{"compound": "Li-Ag-In-Sn compound Li4AgInSn2", "space_group": "No. 166", "method": "PBEsol", "lattice parameter a [angstrom]": 4.640, "unit cell dimension c [angstrom]": 22.81}
{"compound": "ordered InBr0.5I0.5", "space_group": "No. 12", "method": "PBEsol", "incompressibility [GPa]": 21}